- Fe monomer at a close-packed step on Ir(100): GGA-PBEsol (remark: the same calculation in r2SCAN+rVV10 missed its lab check on metal adatoms) adsorption energy at the step's foot, from the free atom (negative if bound) -6.157 eV
- a single Bi adatom at a close-packed step of Pt(100): GGA-PBEsol (remark: the same calculation in r2SCAN+rVV10 missed its lab check on metal adatoms) adsorption energy at the step's foot, from the free atom (negative if bound) -5.531 eV